Computed values

Ba1 Fe1 O8 S2 (space group P-3, #147), neutral vacancy on the S sublattice, 36-atom simulation cell by r2SCAN meta-GGA (remark: doubtful) -> mean outward relaxation of the nearest neighbours around the defect 0.323 Å, maximum change in position of a host atom 0.338 Å
Pd2 V3 (space group I4/mmm, #139), neutral vacancy on the Pd sublattice, 25-atom simulation cell by r2SCAN meta-GGA -> mean outward relaxation of the nearest neighbours around the defect -0.030 Å, maximum change in position of a host atom 0.066 Å
PdAl6Ge2 (space group P31m), neutral Ge-on-Al antisite (11-fold site), 27-atom cell by DFT (PBEsol) -> mean outward relaxation of the nearest neighbours around the defect 0.027 Å, maximum change in position of a host atom 0.091 Å
As1 Bi1 Sb2 Sc4 (space group P2/m, #10), neutral vacancy on the Sb sublattice (site 2 of 2), 32-atom simulation cell by r2SCAN meta-GGA -> mean outward relaxation of the nearest neighbours around the defect -0.010 Å, maximum change in position of a host atom 0.041 Å